A sheet of InGaSTe was studied in LDA (remark: doubtful), where its ionisation energy equals 5.50 eV. Within GGA-PBEsol, NaLiTe (P4/nmm) is found to have a density of 3.553 g/cm³, a nearest-neighbor distance averaged over all atoms of 2.903 Å, an a-axis lattice constant of 4.490 Å, a lattice parameter c of 7.305 Å and a Na–neighbour distance averaged over the 9 closest atoms of 3.309 Å. Within PET-OMAD-S (machine-learned potential), HgMgSeTe (Pmm2) is found to have a formation enthalpy of -0.57 eV per atom. Within PBEsol+D3(BJ), MgSn$_{2}$I$_{3}$Br$_{3}$ (P$\bar{3}$1m) (2 + 2 superlattice) is found to have an electron effective mass m* of 0.28 m₀. Within r²SCAN+D3(BJ), a sheet of Bi2SeTe2 (two layers, parallel, Te over Te) (remark: doubtful) is found to have an electron affinity of 5.15 eV. TaNbC$_{2}$ (Pmma) was studied in GGA-PBE, where its mean atomic volume equals 11.2 Å³/atom. CdI2-type HfS$_{2}$ was studied in r²SCAN+rVV10, where its mean atomic volume equals 22.3 Å³/atom. Within LDA (VWN), Pb$_{3}$CdSe$_{4}$ (R$\bar{3}$m) is found to have a computed bandgap of 0.30 eV.